Calculated properties

r²SCAN gives Rh9Te2 (space group P-3) (no spin) a volume of 18.9 Å^3/atom. NEVPT2 predicts that In2Ge3Te3O18 (space group R32) has a position of the Cr³⁺ ⁴T_2 absorption band of 1.44 eV and a Cr³⁺ ⁴T1(F) band energy of 2.32 eV. r²SCAN gives sodium hexachlororhodate(III) (Na3RhCl6) (space group P-31c) a ΔH_f of -1.60 eV atom⁻¹. When Na3RhCl6 (phase not stated) is measured, the formation enthalpy is -1555.2 kJ/mol. r²SCAN+rVV10 gives a Ba2ScO3I(100) slab (space group P4/nmm) (atoms: as cut) a semilocal IP of 4.53 eV and an electron affinity (semilocal DFT) of 0.96 eV. Our DFT code (PBEsol) gives GaN: the GaN(10−10) surface with 2 O and 1 H added, and 1 N removed, structure d42036 an energy relative to the starting structure of -0.34 eV. PET-OMat, on slabs that it relaxed and DFT didn't predicts that barium zinc fluoride (BaZnF4) (space group Cmc21) has an average surface energy of the equilibrium crystal shape from slabs relaxed only with a machine-learning potential of 0.40 J m-2, an area fraction of the dominant facet family in the Wulff shape (slabs relaxed by MLIP only) of 36 %, an equilibrium crystal shape (ECS) flatness with MLFF-only slab relaxation of 1.38, a Wulff shape elongation (slabs relaxed with an MLIP only) of 1.25 and an equilibrium morphology sphericity from slabs optimized solely with a machine learning force field of 0.90. VASP (PBE) gives copper deposited on the (100) surface of palladium at 300 K and 0.02 monolayers per second an activation energy for step descent of 0.515 eV, a log₁₀ of the nucleation density in islands/cm² of 13.24, an exposed seed area fraction after 1 ML of deposition of 5.66 % and a fraction exchanged into the seed of 0.0 %. r²SCAN predicts that K3W2Co4As6 (space group C2/m) has a net magnetic moment μ of 0.00 μB per atom.